monoclinic La3PSe2 (C2/m, monoclinic), (010) surface plane, thickness t = 19.1 Å
functional: hybrid DFT (HSE06)
remark: doubtful: it includes the strain energy of another functional's geometry
γ_surf: 1.23 J m-2

Pd2Ni, (001) film, about 12 Å thick ({110} on the underlying cubic axes), with Cu for the outermost Pd
functional: DFT (r2SCAN)
work function φ: 4.42 eV

tetragonal As3CaRh4 (P4/mmm, tetragonal), P on the As site (8-fold site), 1 out of 12
functional: DFT (PBEsol)
substitution energy E_sub: -0.74 eV

cubic CuIrMo6 (Pm-3, cubic), Ag on the Cu site, 1 out of 4
functional: SevenNet-0 (machine-learned potential)
substitution energy E_sub: 0.73 eV

LaCuAlSi2 (I-4m2), (100) surface, 4.1 Å film
functional: r2SCAN+SOC
γ_surf: 1.21 J m-2

monoclinic As2In8P3Sb3 (Cm, monoclinic), neutral missing In atom (site 8 of 8), calculated in a cell of 48 atoms
functional: hybrid DFT (HSE06)
remark: doubtful: the moment doesn't fit the electron count, so bands are partly filled on this k-mesh
computed electronic gap between occupied and empty levels: 0.000 eV
total spin magnetic moment of the cell: 1.5 μ_B
largest local spin magnetic moment μ_spin: 0.245 μ_B

tetragonal Al5Co2CuRu2 (P4/mmm, tetragonal), (101) surface plane, thickness t = 11.6 Å
functional: hybrid DFT (HSE06)
remark: doubtful
spin polarization near EF: -1.57 %

triclinic CoNa4O4 (P-1, triclinic), Cl on the O site (site 4 of 4), 1 out of 16
functional: hybrid DFT (HSE06)
remark: not the ground state
substitution energy E_sub: -0.25 eV

rhombohedral Se3Ti2 (R-3c, rhombohedral), (10-11) surface plane, thickness t = 7.8 Å
functional: DFT (r2SCAN)
γ_surf: 0.93 J m-2

cubic PdSnTi6 (Pm-3, cubic)
functional: optB88-vdW
DOS near EF (about ±0.4 eV): 1.260 states/eV per atom

monoclinic CY (C2/m, monoclinic), (010) surface plane, thickness t = 8.7 Å
functional: HSE12s
remark: doubtful: it includes the strain energy of another functional's geometry
γ_surf: 1.48 J m-2

MoPtNi2 (I4/mmm)
functional: PET-OMat-S (machine-learned potential)
GH: 88.92 GPa
aggregate Young's modulus Y (VRH): 237.1 GPa
single-crystal elastic constant C11: 330.1 GPa
single-crystal elastic constant C12: 206.4 GPa
single-crystal elastic constant C13: 193.7 GPa
single-crystal elastic constant C33: 288.8 GPa

orthorhombic Al8Rh2Ti (Immm, orthorhombic), Ag on the Rh site, 1 out of 6
functional: DFT (PBEsol)
DOS near EF (about ±0.4 eV): 0.296 states/eV per atom

CaCu2Zn2 (I4/mmm), neutral Cu vacancy (6-fold site), 30-atom cell, from the pure elements
functional: DFT (r2SCAN)
defect formation enthalpy ΔHf: 0.59 eV

rhombohedral GeSb2Te4 (R3m, rhombohedral), Be on the Sb site (site 1 of 2), 1 out of 8
functional: optPBE-vdW
computed largest eigenvalue gap in the neighborhood of the Fermi level: 0.269 eV
computed electronic gap between occupied and empty levels: 0.000 eV

monoclinic Cd3PbS2Se2 (Cm, monoclinic)
functional: hybrid DFT (HSE06)
bulk modulus B0: 31 GPa

monoclinic As2Se3 (C2/m, monoclinic), Ir on the As site (3-fold site), 1 out of 12
functional: TPSS
remark: doubtful: it includes the strain energy of another functional's geometry
substitution energy E_sub: 0.75 eV

NbNi8, (100)-oriented slab, ≈11-Å-thick layer, film plane {110} in the underlying cubic frame, outermost Ni exchanged for Cu
functional: DFT (r2SCAN)
remark: doubtful
work function φ: 4.71 eV

orthorhombic Al2As3Ga5Sb4 (Imm2, orthorhombic), neutral As-on-Sb antisite defect (next to 1 Al and 3 Ga), calculated in a cell of 28 atoms
functional: hybrid DFT (HSE06)
computed largest eigenvalue gap in the neighborhood of the Fermi level: 0.725 eV
computed electronic gap between occupied and empty levels: 0.725 eV

ScNbRuRh (F-43m), (110) surface, 6.7 Å film
functional: DFT-LDA
remark: doubtful: it includes the strain energy of another functional's geometry
γ_surf: 2.26 J m-2

VNbMo2O10 (P4mm), neutral H interstitial, 28-atom cell, from the pure elements
functional: DFT (PBEsol)
defect formation enthalpy ΔHf: 1.47 eV

trigonal Pb3Se2Te (P-3m1, trigonal), neutral missing Pb atom (next to 6 Se), supercell size: 24 atoms, reference: pure elements
functional: SevenNet-0 (machine-learned potential)
defect formation enthalpy ΔHf: 1.39 eV

15R-SZn, Sb on the S site (site 4 of 5), 20% Sb doping
functional: LDA+U
remark: doubtful
total spin magnetic moment of the cell: 0.000 μ_B
largest local spin magnetic moment μ_spin: 0.000 μ_B

monoclinic Ni7PdPt8 (C2/m, monoclinic), well-separated dopants
functional: SOGGA11
DOS near EF (about ±0.4 eV): 1.590 states/eV per atom
spin polarization near EF: -33.94 %
total spin magnetic moment of the cell: 14.84 μ_B
largest local spin magnetic moment μ_spin: 0.769 μ_B

rhombohedral NiPtSi2Ti2 (R3m, rhombohedral), Nb on the Ti site (10-fold site), 1 out of 8
functional: DFT (PBEsol)
substitution energy E_sub: 1.23 eV

trigonal As5Cd6K3PRb3 (P31m, trigonal)
functional: DFT (r2SCAN)
remark: doubtful: the gap is so narrow that the bands may be inverted
hole eff. mass (directional harmonic avg.): 0.056 m_e

tetragonal Ta4W5 (I4/mmm, tetragonal), (101) surface plane, thickness t = 12.1 Å
functional: DFT (PBEsol)
work function φ: 4.04 eV

tetragonal Au2In (I4/mmm, tetragonal), Cu on the Au site, 1 out of 18
functional: optPBE-vdW
substitution energy E_sub: 0.30 eV

orthorhombic Cl5CsPb2 (Immm, orthorhombic), neutral missing Cl atom (4-fold site), supercell size: 32 atoms, reference: pure elements
functional: hybrid DFT (HSE06)
remark: doubtful: it includes the strain energy of another functional's geometry
defect formation enthalpy ΔHf: 3.29 eV

trigonal CuF6MgNa (P312, trigonal), (11-20) surface plane, thickness t = 10.3 Å
functional: DFT (PBEsol)
electron affinity χ: 7.50 eV

monoclinic Ga3Mg4Pt2 (C2/m, monoclinic), (110) surface plane, thickness t = 8.1 Å
functional: EV93
work function φ: 3.34 eV

orthorhombic HfSc14Ti (Amm2, orthorhombic), neutral missing Sc atom (site 7 of 7), calculated in a cell of 32 atoms
functional: WC
DOS near EF (about ±0.4 eV): 1.692 states/eV per atom